r2SCAN+rVV10 predicts that a bilayer with MgBr2 on top of MoS2 has an areal binding energy of 12.4 meV/Å^2, an interlayer spacing of 3.58 Å and a dipole-induced potential step at the interface of -0.0826 eV. r2SCAN+rVV10 gives a bilayer with MoSeS on top of MoS2 an areal binding energy of 17.6 meV/Å^2, an interlayer spacing of 3.39 Å and a dipole-induced potential step at the interface of 0.00611 eV. r2SCAN+rVV10 predicts that a bilayer with PbBi2Te4 on top of GeSe (remark: unreliable, as it has next to no gap) has an areal binding energy of 18.2 meV/Å^2, an interlayer spacing of 3.33 Å and a dipole-induced potential step at the interface of 0.00191 eV. r2SCAN+rVV10 predicts that a bilayer with W0.5Mo0.5Se2 on top of WTe2 has an areal binding energy of 17.4 meV/Å^2, an interlayer spacing of 3.72 Å and a dipole-induced potential step at the interface of 0.0424 eV.